r2SCAN+D3(BJ) run on NbW3S8 (Imm2), -3% biaxial strain in the (010) plane finished: volume per atom = 17 Å3/atom
PBE run on Zn2HfSnO6 (R3), -0.8% biaxial strain in the (10-10) plane finished: energy difference ΔE with respect to the unstrained lattice = 1.189 meV atom⁻¹, average in-plane stress (tensile positive) = -2.013 GPa